Zn2SnO4 (space group P4122), Ba on Sn's site by DFT-r2SCAN -> Q_Bader(Ba), q = +3 1.59 e, Q_Bader(Ba), q = +1 1.55 e, Q_Bader(Ba), q = -1 1.53 e, Q_Bader(Ba), q = -2 1.47 e